Relaxed structures from a DFT study of Pt on Mg's site in MgZn7Se8 (F-43m)

They can include metastable forms and reference structures, such as a clean host or a free molecule. Learned potentials proposed many of the starting structures, and made any amorphous part.

A periodic cell (Mg3PtSe32Zn28, charge -1, atomic moments summing to 0.8 μB), relaxed in r2SCAN:
64
Lattice="0 11.4043 0 -11.4043 0 0 0 0 11.4043" pbc="T T T"
Zn -8.654 2.755 0.006
Mg -5.717 5.63 0.029
Zn -0.013 5.678 0.02
Zn -5.708 11.388 0.023
Pt -11.333 10.758 0.386
Se -10.026 1.28 1.403
Se -4.32 1.481 1.425
Se -1.426 4.251 1.436
Se -9.92 7.109 1.376
Se -7.248 4.202 1.455
Se -4.275 7.108 1.482
Se -7.104 9.959 1.452
Se -1.817 9.927 1.64
Zn -11.106 9 2.378
Zn -0.007 2.756 2.801
Zn -8.525 0.031 2.861
Zn -5.733 2.893 2.855
Zn -8.593 5.678 2.88
Zn -2.774 5.748 2.907
Zn -5.7 8.524 2.884
Zn -3.033 0.107 2.987
Se -9.991 4.2 4.24
Se -1.339 7.245 4.15
Se -1.45 1.432 4.311
Se -7.148 1.484 4.269
Se -4.265 4.294 4.273
Se -7.146 7.096 4.296
Se -4.306 9.917 4.343
Se -9.94 10.014 4.286
Zn -8.587 2.845 5.722
Zn -2.86 2.883 5.738
Zn -5.692 5.685 5.728
Mg -0.053 5.727 5.669
Zn -8.588 8.519 5.708
Zn -2.759 8.493 5.657
Zn -0.019 11.38 5.721
Mg -5.736 0.008 5.767
Se -10.004 1.43 7.142
Se -7.131 4.262 7.14
Se -4.245 7.128 7.116
Se -4.231 1.461 7.187
Se -1.452 4.255 7.188
Se -9.975 7.147 7.188
Se -7.202 9.925 7.171
Se -1.42 9.965 7.157
Zn -5.696 8.539 8.522
Zn -8.558 0.031 8.563
Zn -2.785 0.048 8.615
Zn -0.101 2.768 8.627
Zn -5.678 2.861 8.582
Zn -8.581 5.672 8.566
Zn -2.841 5.718 8.581
Zn -11.367 8.606 8.628
Se -7.107 7.101 9.915
Se -4.305 9.992 9.941
Se -7.12 1.435 9.988
Se -10.012 4.244 9.975
Se -4.204 4.228 9.972
Se -1.423 7.159 10.016
Se -9.85 9.978 10
Se -1.34 1.303 10.078
Zn -2.765 2.765 11.361
Zn -8.471 8.516 11.367
Zn -2.947 8.546 11.384

A periodic cell (Mg7PtSe64Zn56, charge +2, atomic moments summing to 1.5 μB), relaxed in r2SCAN:
128
Lattice="-11.4043 0 11.4043 0 11.4043 11.4043 -11.4043 11.4043 0" pbc="T T T"
Zn -2.878 2.886 0.044
Mg -5.702 5.7 0.009
Zn -8.525 8.524 0.056
Zn -2.849 0.052 2.838
Zn -5.72 2.867 2.868
Zn -0.049 2.879 2.856
Zn -8.539 5.685 2.871
Zn -2.869 5.727 2.872
Zn -11.351 8.538 2.859
Zn -5.685 8.542 2.871
Zn -8.541 11.369 2.854
Se -4.277 4.273 4.278
Se -7.127 7.125 4.279
Se -9.979 9.982 4.273
Se -12.82 12.823 4.27
Mg -5.7 0.008 5.701
Zn -8.547 2.863 5.7
Zn -2.859 2.862 5.707
Mg -11.401 5.703 5.701
Zn -5.704 5.706 5.706
Mg -0.005 5.699 5.701
Zn -8.545 8.548 5.708
Zn -2.863 8.548 5.7
Zn -14.246 8.561 5.702
Zn -11.402 11.401 5.719
Mg -5.704 11.404 5.702
Zn -8.563 14.242 5.697
Se -7.129 4.273 7.133
Se -4.277 7.126 7.132
Se -12.832 9.975 7.126
Se -9.98 12.828 7.126
Se -9.952 7.164 7.155
Se -7.166 9.949 7.157
Se -15.643 12.855 7.158
Se -12.859 15.64 7.158
Zn -11.363 2.882 8.544
Zn -5.687 2.864 8.54
Zn -8.542 5.726 8.537
Zn -2.866 5.684 8.536
Zn -5.721 8.545 8.538
Zn -0.057 8.531 8.541
Zn -2.87 11.37 8.547
Zn -8.554 0.051 8.563
Zn -14.252 5.716 8.555
Zn -17.095 8.56 8.561
Zn -11.4 8.56 8.554
Zn -14.248 11.408 8.556
Zn -8.562 11.398 8.552
Zn -11.412 14.247 8.554
Zn -5.718 14.247 8.552
Zn -8.562 17.092 8.556
Se -9.948 9.944 9.943
Se -12.862 12.858 9.946
Se -15.645 15.641 9.95
Se -9.98 4.293 9.982
Se -12.834 7.135 9.974
Se -7.163 7.162 9.951
Se -15.673 9.974 9.976
Se -4.292 9.98 9.979
Se -18.522 12.825 9.99
Se -7.14 12.83 9.974
Se -9.979 15.669 9.975
Se -12.832 18.509 9.981
Zn -2.88 8.529 11.348
Zn -8.531 2.886 11.357
Zn -11.408 5.738 11.405
Mg -5.702 5.701 11.394
Zn -14.251 8.559 11.412
Zn -8.563 8.559 11.399
Zn -17.077 11.399 11.411
Mg -11.405 11.401 11.405
Zn -5.739 11.404 11.401
Zn -14.251 14.248 11.401
Zn -8.561 14.25 11.411
Zn -11.405 17.074 11.406
Pt -11.401 22.791 11.401
Se -12.835 4.291 12.827
Se -9.98 7.135 12.836
Se -18.521 9.975 12.833
Se -7.141 9.976 12.834
Se -21.389 12.83 12.81
Se -15.674 12.828 12.836
Se -4.288 12.827 12.82
Se -12.833 15.669 12.836
Se -9.976 18.509 12.83
Se -12.812 21.356 12.795
Se -15.648 7.162 12.859
Se -12.864 9.945 12.866
Se -9.95 12.86 12.864
Se -18.576 15.637 12.869
Se -7.164 15.643 12.86
Se -15.636 18.577 12.865
Zn -8.561 5.715 14.25
Zn -5.717 8.561 14.246
Zn -11.413 8.562 14.257
Zn -14.25 11.399 14.258
Zn -8.565 11.411 14.256
Zn -17.099 14.248 14.253
Zn -11.4 14.248 14.257
Zn -14.25 17.096 14.251
Se -18.58 12.858 15.629
Se -21.35 15.631 15.627
Se -12.861 18.581 15.626
Se -15.621 21.352 15.614
Se -12.859 7.163 15.655
Se -15.645 9.949 15.653
Se -9.982 9.977 15.685
Se -12.832 12.829 15.685
Se -7.166 12.855 15.652
Se -9.951 15.641 15.652
Se -15.681 15.678 15.682
Se -18.535 18.536 15.684
Zn -8.566 8.562 17.103
Zn -11.41 11.404 17.094
Zn -14.254 14.249 17.105
Zn -17.111 17.105 17.105
Se -12.832 9.98 18.537
Se -9.987 12.825 18.538
Se -18.54 15.674 18.526
Se -15.683 18.536 18.525
Se -15.637 12.86 18.582
Se -12.867 15.634 18.581
Se -21.352 18.578 18.584
Se -18.592 21.351 18.595
Se -15.64 15.635 21.339
Se -18.578 18.573 21.344
Se -12.822 12.827 21.399
Se -21.401 21.354 21.412

A periodic cell (Mg7PtSe64Zn56, atomic moments summing to 1.5 μB), relaxed in r2SCAN:
128
Lattice="-11.4043 0 11.4043 0 11.4043 11.4043 -11.4043 11.4043 0" pbc="T T T"
Zn -2.822 2.819 0.016
Zn -8.589 8.583 0.014
Pt -11.433 11.378 0.321
Se -9.998 9.986 4.224
Se -12.822 12.808 4.224
Se -4.269 4.276 4.26
Se -7.127 7.134 4.261
Zn -2.838 2.837 5.659
Zn -8.548 2.854 5.699
Zn -5.693 5.713 5.683
Zn -8.567 8.572 5.661
Zn -11.414 11.397 5.678
Zn -8.555 14.253 5.703
Se -7.117 4.286 7.112
Se -4.273 7.13 7.117
Se -9.948 7.173 7.136
Se -7.177 9.948 7.138
Se -12.833 9.976 7.122
Se -9.989 12.818 7.117
Se -15.636 12.857 7.137
Se -12.861 15.626 7.136
Zn -5.68 2.86 8.522
Zn -8.544 5.728 8.524
Zn -2.85 5.685 8.521
Zn -11.403 8.555 8.545
Zn -5.717 8.559 8.526
Zn -14.255 11.409 8.548
Zn -8.562 11.402 8.547
Zn -11.409 14.247 8.548
Zn -8.604 0.021 8.616
Zn -11.388 2.808 8.613
Zn -14.258 5.693 8.566
Zn -17.125 8.561 8.571
Zn -2.804 11.398 8.623
Zn -5.698 14.25 8.561
Zn -8.565 17.117 8.565
Zn -11.418 20.005 8.619
Se -7.16 7.164 9.937
Se -9.948 9.94 9.945
Se -12.866 12.858 9.949
Se -15.644 15.642 9.935
Se -9.965 4.305 9.961
Se -12.831 7.13 9.975
Se -15.681 9.981 9.977
Se -4.303 9.962 9.969
Se -18.509 12.845 9.964
Se -7.137 12.822 9.977
Se -9.987 15.67 9.978
Se -12.848 18.499 9.965
Zn -8.49 2.923 11.353
Zn -11.397 5.712 11.398
Mg -5.717 5.683 11.386
Zn -2.954 8.45 11.351
Zn -14.256 8.558 11.403
Zn -8.553 8.552 11.403
Zn -17.105 11.416 11.402
Mg -11.405 11.399 11.405
Zn -5.714 11.397 11.405
Zn -14.258 14.255 11.405
Zn -8.56 14.251 11.406
Zn -11.416 17.096 11.406
Mg -5.704 17.102 11.402
Se -12.823 4.282 12.824
Se -9.976 7.129 12.837
Se -18.534 9.987 12.824
Se -7.137 9.972 12.839
Se -15.684 12.834 12.838
Se -4.284 12.817 12.828
Se -21.278 12.945 12.788
Se -12.841 15.674 12.841
Se -9.987 18.519 12.829
Se -12.975 21.227 12.807
Se -15.651 7.162 12.857
Se -12.865 9.945 12.866
Se -9.952 12.859 12.867
Se -7.163 15.642 12.862
Se -18.55 15.667 12.887
Se -15.697 18.518 12.89
Zn -11.389 2.848 14.216
Zn -14.248 5.713 14.248
Zn -17.104 8.566 14.247
Zn -19.973 11.43 14.21
Zn -2.86 11.375 14.221
Zn -11.43 19.941 14.231
Zn -8.561 5.71 14.273
Zn -5.723 8.549 14.271
Zn -11.406 8.557 14.26
Zn -14.257 11.409 14.258
Zn -8.558 11.409 14.261
Zn -17.108 14.254 14.275
Zn -11.406 14.255 14.26
Zn -5.703 14.252 14.254
Zn -14.267 17.095 14.274
Zn -8.555 17.105 14.254
Se -12.859 7.16 15.654
Se -15.649 9.949 15.651
Se -9.983 9.979 15.69
Se -12.836 12.831 15.69
Se -18.573 12.852 15.652
Se -7.158 12.856 15.654
Se -21.359 15.642 15.654
Se -9.948 15.645 15.653
Se -15.685 15.666 15.715
Se -18.553 18.535 15.713
Se -12.873 18.549 15.664
Se -15.659 21.338 15.656
Zn -14.249 8.565 17.107
Zn -8.574 8.566 17.136
Mg -17.095 11.413 17.119
Zn -11.409 11.409 17.116
Zn -14.255 14.244 17.138
Mg -22.801 17.116 17.12
Zn -17.117 17.108 17.126
Mg -11.415 17.08 17.129
Zn -14.265 19.951 17.114
Mg -17.126 22.792 17.127
Se -12.83 9.981 18.549
Se -9.979 12.831 18.54
Se -15.622 12.838 18.613
Se -12.852 15.61 18.614
Se -18.543 15.673 18.552
Se -15.691 18.529 18.556
Se -21.376 18.592 18.61
Se -18.607 21.364 18.614
Se -15.632 15.621 21.371
Se -18.591 18.579 21.373
Se -12.763 12.768 21.475
Se -21.447 21.442 21.472

A periodic cell (Mg7PtSe64Zn56, charge -2), relaxed in r2SCAN with forces of up to 0.11 eV/Å left:
128
Lattice="-11.4043 0 11.4043 0 11.4043 11.4043 -11.4043 11.4043 0" pbc="T T T"
Zn -11.035 9.061 2.207
Zn -5.74 2.899 2.862
Zn -8.561 5.709 2.875
Zn -3.045 0.238 3.038
Se -9.938 10.025 4.221
Se -4.286 4.307 4.284
Se -7.119 7.144 4.269
Se -12.824 12.928 4.324
Zn -11.41 11.4 5.647
Zn -8.585 2.866 5.726
Zn -2.858 2.902 5.735
Zn -5.716 5.726 5.719
Zn -8.579 8.573 5.661
Mg -5.782 0.018 5.784
Se -7.141 4.289 7.139
Se -4.273 7.145 7.126
Se -9.95 7.16 7.137
Se -7.162 9.942 7.142
Se -12.828 9.983 7.096
Se -9.967 12.833 7.093
Se -15.663 12.89 7.174
Se -12.858 15.679 7.176
Zn -17.079 8.557 8.522
Zn -11.394 8.571 8.521
Zn -14.237 11.42 8.524
Zn -8.536 11.425 8.529
Zn -11.382 14.264 8.527
Zn -8.625 0.022 8.627
Zn -5.725 2.867 8.58
Zn -8.585 5.71 8.57
Zn -2.866 5.717 8.569
Zn -5.695 8.574 8.565
Se -7.154 7.157 9.943
Se -9.931 9.958 9.928
Se -4.259 10.007 9.947
Se -12.847 12.877 9.928
Se -9.952 15.681 9.948
Se -12.79 18.506 9.923
Se -9.985 4.253 9.984
Se -12.816 7.135 9.959
Se -15.664 9.994 9.959
Se -18.55 12.847 9.999
Se -7.106 12.836 9.963
Se -15.66 15.659 9.955
Zn -2.46 8.875 11.248
Mg -17.064 5.671 11.396
Zn -11.401 5.69 11.396
Zn -14.241 8.564 11.379
Zn -8.53 8.57 11.391
Zn -17.113 11.408 11.394
Mg -11.39 11.415 11.39
Zn -5.669 11.403 11.403
Zn -14.234 14.283 11.395
Zn -8.534 14.267 11.381
Mg -17.088 17.134 11.449
Zn -11.391 17.112 11.382
Zn -20.044 14.19 11.486
Pt -11.677 21.873 11.608
Se -21.48 12.718 12.739
Se -12.822 4.266 12.824
Se -9.964 7.134 12.815
Se -15.633 7.17 12.849
Se -18.536 9.986 12.81
Se -7.105 9.983 12.827
Se -15.667 12.842 12.811
Se -9.93 12.875 12.848
Se -4.336 12.921 12.824
Se -18.575 15.639 12.846
Se -12.823 15.705 12.824
Se -9.892 18.481 12.767
Se -15.568 18.628 12.759
Se -12.852 9.954 12.852
Se -7.175 15.673 12.858
Se -13.275 21.339 13.314
Zn -14.24 5.702 14.237
Zn -17.109 8.578 14.225
Zn -11.383 8.563 14.242
Zn -14.245 11.428 14.244
Zn -8.529 11.419 14.241
Zn -19.982 11.522 14.188
Zn -22.736 14.192 14.164
Zn -17.087 14.291 14.245
Zn -11.395 14.284 14.235
Zn -17.005 19.944 14.203
Zn -19.932 17.112 14.252
Zn -14.233 17.24 14.258
Se -12.852 7.168 15.634
Se -15.634 9.95 15.631
Se -18.53 12.88 15.631
Se -21.341 15.638 15.614
Se -15.647 15.705 15.65
Se -12.769 18.613 15.59
Se -9.962 9.991 15.669
Se -12.812 12.841 15.669
Se -7.177 12.887 15.667
Se -9.96 15.66 15.666
Se -18.499 18.552 15.651
Se -15.745 21.379 15.753
Zn -14.203 19.916 17.011
Mg -11.393 5.687 17.076
Zn -14.235 8.573 17.105
Mg -17.096 11.407 17.099
Zn -11.4 11.406 17.115
Zn -19.935 14.272 17.077
Zn -14.246 14.286 17.097
Zn -17.077 17.122 17.078
Mg -11.476 17.118 17.102
Zn -19.927 19.963 17.087
Se -12.821 9.983 18.535
Se -15.625 12.866 18.546
Se -18.505 15.684 18.508
Se -21.325 18.547 18.517
Se -15.653 18.54 18.512
Se -10 12.839 18.554
Se -12.841 15.605 18.606
Se -18.622 21.352 18.627
Zn -17.075 14.267 19.936
Zn -19.93 17.117 19.927
Zn -14.252 17.097 19.937
Zn -22.759 19.962 19.942
Zn -14.198 11.484 20.004
Zn -11.481 14.148 20.077
Se -18.497 18.53 21.316
Se -15.602 15.615 21.352
Se -21.37 21.323 21.375
Se -12.741 12.663 21.511
Zn -19.918 19.94 22.731
Zn -14.156 14.168 22.755

A periodic cell (Mg7PtSe64Zn56, charge -1, atomic moments summing to 0.8 μB), relaxed in r2SCAN:
128
Lattice="-11.4043 0 11.4043 0 11.4043 11.4043 -11.4043 11.4043 0" pbc="T T T"
Zn -8.631 8.63 0.006
Pt -0.115 0.12 0.102
Se -12.812 12.811 4.244
Se -4.26 4.266 4.256
Se -7.118 7.124 4.267
Se -9.974 9.974 4.27
Mg -11.389 5.696 5.698
Zn -5.688 5.699 5.69
Zn -14.263 8.556 5.707
Zn -8.554 8.557 5.696
Zn -11.401 11.405 5.692
Mg -5.698 11.389 5.698
Zn -14.236 14.236 5.667
Se -7.118 4.271 7.118
Se -4.263 7.125 7.117
Se -12.83 9.981 7.133
Se -9.978 12.831 7.131
Se -15.641 12.86 7.144
Se -12.862 15.637 7.144
Se -9.938 7.157 7.163
Se -7.156 9.937 7.165
Zn -17.104 14.243 8.544
Zn -14.242 17.104 8.543
Zn -8.631 0.008 8.632
Zn -8.551 5.693 8.559
Zn -17.137 8.576 8.572
Zn -11.403 8.554 8.552
Zn -5.685 8.556 8.559
Zn -0.004 8.624 8.625
Zn -14.258 11.411 8.554
Zn -8.549 11.409 8.553
Zn -11.405 14.261 8.554
Se -7.153 7.156 9.944
Se -9.941 9.943 9.949
Se -12.866 12.867 9.949
Se -15.645 15.643 9.932
Se -9.969 4.259 9.971
Se -12.823 7.123 9.982
Se -15.685 9.991 9.986
Se -4.252 9.97 9.972
Se -18.533 12.84 9.978
Se -7.119 12.825 9.981
Se -9.985 15.686 9.983
Se -12.837 18.526 9.975
Zn -11.391 5.681 11.402
Zn -14.255 8.558 11.396
Zn -8.544 8.551 11.407
Zn -17.123 11.42 11.414
Mg -11.404 11.403 11.401
Zn -5.674 11.395 11.4
Zn -19.958 14.254 11.428
Zn -14.26 14.264 11.407
Zn -8.552 14.258 11.396
Mg -17.101 17.101 11.4
Zn -11.414 17.122 11.413
Zn -14.248 19.952 11.423
Se -12.807 4.239 12.811
Se -9.972 7.122 12.831
Se -18.535 9.982 12.836
Se -7.118 9.975 12.831
Se -21.295 12.847 12.845
Se -15.686 12.84 12.836
Se -4.233 12.806 12.812
Se -12.84 15.686 12.838
Se -9.979 18.529 12.84
Se -12.83 21.287 12.831
Se -15.637 7.147 12.851
Se -12.861 9.945 12.861
Se -9.944 12.862 12.859
Se -7.143 15.634 12.858
Se -18.556 15.667 12.872
Se -15.666 18.556 12.873
Zn -14.228 5.675 14.219
Zn -17.101 8.551 14.23
Zn -8.546 11.406 14.249
Zn -22.751 14.211 14.211
Zn -5.664 14.229 14.226
Zn -11.406 14.26 14.25
Zn -8.541 17.107 14.237
Zn -14.195 22.749 14.201
Zn -11.398 8.552 14.252
Zn -19.963 11.432 14.253
Zn -14.256 11.413 14.251
Zn -17.12 14.268 14.269
Zn -19.952 17.108 14.271
Zn -14.267 17.123 14.269
Zn -17.102 19.955 14.271
Zn -11.422 19.959 14.257
Se -12.853 7.144 15.633
Se -15.638 9.935 15.637
Se -7.14 12.855 15.636
Se -9.931 15.64 15.639
Se -15.643 21.355 15.649
Se -9.975 9.98 15.675
Se -12.83 12.833 15.679
Se -18.556 12.869 15.668
Se -21.353 15.65 15.652
Se -15.691 15.69 15.691
Se -18.546 18.549 15.706
Se -12.87 18.557 15.67
Zn -14.234 8.551 17.092
Zn -8.566 8.569 17.135
Zn -11.401 11.409 17.109
Zn -8.538 14.245 17.094
Zn -19.953 14.268 17.107
Zn -14.263 14.263 17.108
Mg -22.797 17.117 17.119
Zn -17.114 17.119 17.124
Mg -17.117 22.794 17.119
Se -12.825 9.976 18.522
Se -9.973 12.832 18.525
Se -15.663 12.867 18.55
Se -18.55 15.7 18.552
Se -12.87 15.665 18.551
Se -21.378 18.604 18.6
Se -15.701 18.555 18.554
Se -18.607 21.381 18.605
Zn -14.241 11.424 19.942
Zn -11.422 14.25 19.944
Zn -17.103 14.266 19.953
Zn -19.972 17.141 19.97
Zn -14.263 17.111 19.957
Se -12.84 12.842 21.28
Se -15.644 15.646 21.354
Se -18.608 18.609 21.378
Se -21.476 21.464 21.469
Zn -14.199 14.203 22.746
Mg -17.12 17.117 22.789

A periodic cell (Mg7PtSe64Zn56, charge +1, atomic moments summing to 2.3 μB), relaxed in r2SCAN:
128
Lattice="-11.4043 0 11.4043 0 11.4043 11.4043 -11.4043 11.4043 0" pbc="T T T"
Zn -2.86 2.861 0.037
Mg -5.703 5.699 0.003
Zn -8.545 8.547 0.036
Zn -2.857 0.043 2.857
Zn -5.715 2.861 2.861
Zn -0.036 2.863 2.861
Zn -8.548 5.696 2.86
Zn -2.862 5.713 2.862
Zn -5.697 8.546 2.861
Zn -11.369 8.553 2.856
Zn -8.546 11.375 2.861
Se -4.278 4.274 4.279
Se -7.13 7.126 4.278
Se -9.979 9.981 4.282
Se -12.828 12.83 4.285
Mg -5.701 0.003 5.702
Zn -8.55 2.858 5.696
Zn -2.862 2.862 5.714
Mg -11.403 5.701 5.702
Zn -5.706 5.701 5.706
Mg -0.003 5.699 5.704
Zn -8.547 8.547 5.712
Zn -2.861 8.546 5.695
Zn -14.25 8.559 5.705
Zn -11.405 11.405 5.72
Mg -5.702 11.404 5.704
Zn -8.557 14.252 5.709
Se -7.133 4.272 7.133
Se -4.278 7.126 7.131
Se -12.832 9.977 7.133
Se -9.978 12.831 7.134
Se -9.951 7.161 7.162
Se -7.163 9.948 7.163
Se -15.649 12.858 7.163
Se -12.861 15.647 7.165
Zn -8.546 0.038 8.545
Zn -11.372 2.86 8.548
Zn -5.697 2.858 8.549
Zn -8.549 5.711 8.549
Zn -2.86 5.696 8.547
Zn -5.713 8.547 8.547
Zn -0.036 8.546 8.544
Zn -2.859 11.374 8.547
Zn -14.252 5.709 8.557
Zn -17.103 8.559 8.558
Zn -11.402 8.556 8.557
Zn -14.254 11.409 8.559
Zn -8.557 11.401 8.557
Zn -11.41 14.253 8.559
Zn -5.707 14.252 8.557
Zn -8.559 17.105 8.559
Se -9.946 9.944 9.947
Se -12.863 12.861 9.949
Se -15.647 15.645 9.95
Se -9.982 4.281 9.982
Se -12.832 7.13 9.98
Se -7.162 7.16 9.951
Se -15.679 9.977 9.98
Se -4.282 9.981 9.98
Se -18.528 12.827 9.983
Se -7.133 12.831 9.978
Se -9.978 15.677 9.979
Se -12.828 18.527 9.981
Zn -8.546 2.862 11.371
Zn -11.408 5.717 11.408
Mg -5.7 5.702 11.403
Zn -14.255 8.557 11.41
Zn -8.557 8.556 11.402
Zn -2.856 8.553 11.367
Zn -17.094 11.403 11.408
Mg -11.405 11.402 11.405
Zn -5.72 11.406 11.405
Zn -14.253 14.253 11.402
Zn -8.558 14.253 11.409
Zn -11.405 17.092 11.405
Pt -11.398 22.797 11.404
Se -12.832 4.281 12.833
Se -9.979 7.13 12.833
Se -18.53 9.978 12.832
Se -7.133 9.977 12.832
Se -21.385 12.833 12.828
Se -15.679 12.83 12.833
Se -4.284 12.83 12.829
Se -12.832 15.677 12.833
Se -9.981 18.528 12.829
Se -12.836 21.382 12.835
Se -15.65 7.161 12.861
Se -12.864 9.945 12.864
Se -9.948 12.861 12.863
Se -18.578 15.636 12.864
Se -7.164 15.647 12.861
Se -15.634 18.58 12.859
Zn -5.705 8.56 14.25
Zn -8.557 5.71 14.252
Zn -11.41 8.557 14.254
Zn -14.254 11.401 14.254
Zn -8.558 11.409 14.254
Zn -17.103 14.254 14.254
Zn -11.403 14.253 14.253
Zn -14.25 17.108 14.251
Se -15.649 9.948 15.648
Se -18.577 12.863 15.637
Se -7.163 12.858 15.65
Se -21.349 15.635 15.636
Se -9.95 15.646 15.647
Se -12.858 18.58 15.635
Se -15.632 21.353 15.633
Se -12.86 7.16 15.65
Se -9.98 9.976 15.679
Se -12.833 12.83 15.679
Se -15.679 15.682 15.679
Se -18.532 18.535 15.679
Zn -8.558 8.559 17.102
Zn -11.409 11.403 17.093
Zn -14.253 14.254 17.103
Zn -17.107 17.109 17.107
Se -12.832 9.978 18.53
Se -9.983 12.827 18.528
Se -18.534 15.68 18.535
Se -15.679 18.535 18.533
Se -15.634 12.863 18.579
Se -12.863 15.635 18.579
Se -21.351 18.577 18.577
Se -18.577 21.351 18.577
Se -12.826 12.829 21.39
Se -15.633 15.634 21.35
Se -18.577 18.577 21.353
Se -21.375 21.377 21.375

A periodic cell (Mg7PtSe64Zn56, charge +3, atomic moments summing to 0.8 μB), relaxed in r2SCAN:
128
Lattice="-11.4043 0 11.4043 0 11.4043 11.4043 -11.4043 11.4043 0" pbc="T T T"
Mg -5.702 5.699 0.009
Zn -2.872 2.86 0.055
Zn -8.534 8.55 0.061
Zn -2.895 0.077 2.893
Zn -5.726 2.874 2.868
Zn -0.059 2.859 2.868
Zn -8.542 5.693 2.864
Zn -2.865 5.717 2.863
Zn -5.679 8.533 2.87
Zn -11.349 8.551 2.873
Zn -8.503 11.338 2.903
Se -4.275 4.272 4.274
Se -7.128 7.124 4.276
Se -9.975 9.977 4.297
Se -12.826 12.825 4.296
Mg -5.704 0.017 5.704
Zn -8.538 2.874 5.68
Zn -2.869 2.875 5.724
Mg -11.396 5.698 5.704
Zn -5.704 5.705 5.701
Mg -0.01 5.699 5.702
Zn -8.536 8.535 5.724
Zn -2.871 8.533 5.678
Zn -14.245 8.558 5.719
Zn -11.401 11.402 5.741
Mg -5.702 11.395 5.703
Zn -8.56 14.246 5.717
Se -7.13 4.273 7.129
Se -4.277 7.124 7.129
Se -12.833 9.973 7.137
Se -9.977 12.83 7.137
Se -9.952 7.157 7.165
Se -7.164 9.948 7.164
Se -15.645 12.856 7.164
Se -12.858 15.648 7.167
Zn -8.515 0.077 8.512
Zn -11.354 2.86 8.534
Zn -5.681 2.875 8.535
Zn -8.542 5.717 8.539
Zn -2.864 5.694 8.54
Zn -5.725 8.535 8.534
Zn -0.062 8.552 8.534
Zn -2.905 11.339 8.503
Zn -14.247 5.71 8.563
Zn -17.095 8.559 8.568
Zn -11.398 8.559 8.56
Zn -14.249 11.411 8.562
Zn -8.56 11.397 8.559
Zn -11.413 14.25 8.561
Zn -5.716 14.246 8.561
Zn -8.565 17.099 8.568
Se -9.947 9.943 9.946
Se -12.863 12.859 9.948
Se -9.989 4.271 9.986
Se -12.833 7.131 9.977
Se -7.166 7.157 9.953
Se -15.675 9.973 9.979
Se -4.297 9.978 9.977
Se -18.513 12.825 9.982
Se -7.138 12.83 9.977
Se -15.642 15.647 9.951
Se -9.979 15.672 9.979
Se -12.822 18.533 9.989
Zn -8.54 2.858 11.345
Zn -2.871 8.554 11.348
Zn -11.406 5.738 11.404
Mg -5.703 5.699 11.393
Zn -14.25 8.56 11.412
Zn -8.562 8.559 11.398
Zn -17.071 11.402 11.409
Mg -11.405 11.402 11.405
Zn -5.744 11.403 11.402
Zn -14.25 14.249 11.399
Zn -8.561 14.25 11.413
Zn -11.405 17.075 11.407
Pt -11.403 22.796 11.407
Se -12.822 4.269 12.82
Se -9.978 7.131 12.833
Se -18.513 9.976 12.836
Se -7.139 9.972 12.834
Se -21.382 12.752 12.83
Se -15.675 12.83 12.835
Se -4.296 12.825 12.826
Se -12.833 15.671 12.834
Se -9.987 18.532 12.824
Se -12.826 21.433 12.834
Se -15.643 7.156 12.856
Se -12.864 9.944 12.864
Se -9.948 12.86 12.863
Se -18.592 15.617 12.864
Se -7.167 15.647 12.858
Se -15.624 18.589 12.861
Zn -8.564 5.712 14.246
Zn -11.413 8.56 14.248
Zn -5.719 8.56 14.245
Zn -8.563 11.411 14.249
Zn -14.245 17.099 14.248
Zn -14.25 11.398 14.25
Zn -17.095 14.247 14.251
Zn -11.398 14.249 14.251
Se -12.856 7.156 15.644
Se -15.646 9.947 15.646
Se -18.573 12.866 15.642
Se -7.164 12.855 15.646
Se -21.349 15.616 15.623
Se -9.951 15.647 15.643
Se -12.86 18.586 15.627
Se -15.633 21.341 15.634
Se -9.979 9.973 15.675
Se -12.835 12.83 15.675
Se -15.68 15.682 15.679
Se -18.537 18.527 15.681
Zn -8.568 8.561 17.094
Zn -11.409 11.403 17.069
Zn -14.251 14.247 17.097
Zn -17.109 17.107 17.109
Se -12.835 9.977 18.515
Se -9.984 12.826 18.514
Se -18.538 15.682 18.538
Se -15.682 18.528 18.536
Se -15.643 12.866 18.573
Se -12.866 15.62 18.588
Se -21.355 18.589 18.593
Se -18.583 21.341 18.583
Se -15.626 15.618 21.349
Se -12.829 12.758 21.383
Se -18.59 18.587 21.356
Se -21.382 21.434 21.39
